crystal & space group & case & functional & remark & result \\
\hline
LaPtPd$_4$ & No. 65 & - & HSE & - & theoretical band gap 0.00 eV \\
Ag2SnSe3 & Fdd2 & (010) surface, 6.4 Å film & MS0 & doubtful: it includes the strain energy of another functional's geometry & surface energy 0.28 J/m2 \\
Au8Ga3Sn2 & C2/m & (100) surface, 6.7 Å film & GGA-PBEsol & doubtful & N(E) within ~0.2 eV of E$_F$ 0.378 states/eV per atom \\
ZrTiSi & No. 139 & - & PET-OMAD-S (machine-learned potential) & - & bulk modulus B$_0$ 122 GPa \\
BaMnWO$_6$ & No. 149 & - & HSE & - & theoretical widest band gap in the vicinity of the Fermi level 3.727 eV; theoretical ε(lowest unoccupied) − ε(highest occupied) 3.727 eV; largest on-site spin moment 2.766 μB \\
BiSb$_3$Se$_4$Te$_2$ & No. 1 & - & r2SCAN+D3(BJ) & - & unit cell dimension a 4.137 Å; unit-cell parameter b 7.188 Å; length of lattice vector c 10.24 Å \\
ordered Ta$_{0.5}$Nb$_{0.5}$W & No. 225 & - & PET-OMAD-S (machine-learned potential) & - & polycrystalline P-wave velocity 4.347 km s⁻¹; polycrystalline transverse sound velocity 1.929 km s⁻¹; θ$_D$^el 254.4 K \\
Bi$_4$Sb$_2$Se$_4$Te$_5$ & No. 1 & Pb at the Sb position (next to 4 Se and 2 Te), 1 in 4 & MACE-MPA-0+D3(BJ) (machine-learned potential) & - & substitutional energy -0.49 eV \\
Sc4Ir3 & R-3m & - & r2SCAN+SOC & - & N(E) within ~0.4 eV of E$_F$ 0.489 states/eV per atom \\
Ba2Zr6O13 & C2/m & neutral O vacancy (site 1 of 7), 42-atom cell & HISS & - & N(E) within ~0.4 eV of E$_F$ 0.072 states/eV per atom \\
Ba$_2$SrS$_3$ & No. 71 & (0 0 1) surface plane, 13.2 Å film & vdW-DF3-opt2 & doubtful: it includes the strain energy of another functional's geometry & surface energy 0.79 J/m2 \\
LaCoGe$_3$ & No. 107 & Sn at the Ge position (5-fold site), 1 in 15 & rev-vdW-DF2 & doubtful: it includes the strain energy of another functional's geometry & substitutional energy 0.55 eV \\
Ta$_5$S$_8$ & - & Mo at the Ta position (site 1 of 3) in a sheet, 1 in 10 & r²SCAN & - & work function 5.92 eV \\
Ta3Sn & Pm-3n & Bi substituting for Ta, 1 in 24 & optB86b-vdW & - & N(E) within ~0.4 eV of E$_F$ 0.790 states/eV per atom \\
CrMoCN & P3m1 & (11-20) surface, 5.6 Å film & GGA-PBEsol & - & N(E) within ~0.2 eV of E$_F$ 0.653 states/eV per atom \\
chalcopyrite AgAlTe$_2$ & - & Ru at the Ag position, 10% Ru & PBEsol+DMFT & - & highest long-lived on-site d-electron moment in the paramagnetic (PM) phase 2.459 μB; maximum equal-time d-shell moment 2.593 μB \\